Calculated properties

Q: What does PET-OMAD-S (machine-learned potential) give for orthorhombic ordered Ge0.3Si0.7 (Imm2)?
A: The bulk modulus is 81 GPa.

Task: estimate the PET-OMat-S (machine-learned potential) result for trigonal Ag2CuSn (P3m1).
Answer: bulk modulus 76 GPa

Task: estimate the MACE-MPA-0 (machine-learned potential) result for monoclinic CuAl2B6 (C2/m).
Answer: bulk modulus 189 GPa

Q: What does MEAM (force field) give for orthorhombic Mn2Fe3Co3 (Pmm2)?
A: The bulk modulus is 199 GPa.

Task: estimate the MACE-MPA-0 (machine-learned potential) result for monoclinic IrV3O8 (C2/m).
Answer: bulk modulus 211 GPa

Q: What does DFT (PBE) give for tetragonal In2AlPAs2 (I-4m2) (using the In2GaPAs2 cell parameters)?
A: The bulk modulus is 56 GPa.

Q: What does SevenNet-l3i5 (machine-learned potential) give for MgHg2S2Se (P3m1)?
A: The bulk modulus is 46 GPa.

Q: What does optB88-vdW give for rhombohedral ordered In0.5Ga0.5P0.5Sb0.5 (R3m) (under 3 GPa)?
A: The bulk modulus is 64 GPa.

Task: estimate the optB88-vdW result for cubic ScCd (Pm-3m) (using the ScAg cell parameters).
Answer: bulk modulus 106 GPa

Q: What does DFT (PBE) give for cubic Y3ScRh4 (Im-3m)?
A: The bulk modulus is 115 GPa.

Measurements on C (Fd-3m) find a bulk modulus of 445 GPa (diamond, adiabatic).
Task: estimate the AM05 result for cubic carbon (Fd-3m).
Answer: bulk modulus 436 GPa

Q: What does SevenNet-0 (machine-learned potential) give for rhombohedral Fe2Co4InPb (R-3m)?
A: The bulk modulus is 178 GPa.